DFT results

Ga on As's site near the interface of HfO2 on GaAs(110), 7.3 Å into the GaAs from interface 1, the upper (110) face of GaAs against HfO2, at a site bonded to 4 Ga | hybrid DFT (HSE06) (remark: one site in one model; one charge is only metastable; this method missed its lab check) | thermodynamic charge transition level ε(+2/+1) referenced to the GaAs valence band maximum: -0.37 eV | E_CBM(GaAs) − ε(+2/+1): 1.62 eV | +2/+1 trap level above the valence band edge of amorphous HfO2: 3.03 eV | trap depth below the conduction band of amorphous HfO2, +2/+1 transition: 2.52 eV
O vacancy with extra H near the Ga-terminated GaAs(001)/Al2O3 interface, 0.1 Å into the amorphous Al2O3 from interface 1, the upper cation-terminated (001) face of GaAs against Al2O3 | TASK (remark: one site in one model; the same calculation in HSE06 missed its lab check) | thermodynamic charge transition level ε(+1/-1) referenced to the GaAs valence band maximum: 1.04 eV